DFT results

| crystal | symmetry | method | result | experiment |
|---|---|---|---|---|
| orthorhombic ScMgNi | Cmcm | r2SCAN meta-GGA | G 29 GPa; elastic modulus (E) 76 GPa | - |
| tetragonal CsAgSn3 | I4mm | r2SCAN meta-GGA | total magnetic moment per atom 0.00 μB per atom | - |
| orthorhombic Ti3Sn7O20 | Cmmm | r2SCAN meta-GGA | V/N 11.6 Å³ per atom | - |
| hexagonal GdFeNi4 | P-6m2 | r2SCAN meta-GGA | total magnetic moment per atom 0.45 μB per atom | GdFeNi4 (P6/mmm): saturation moment per atom 0.542 μB |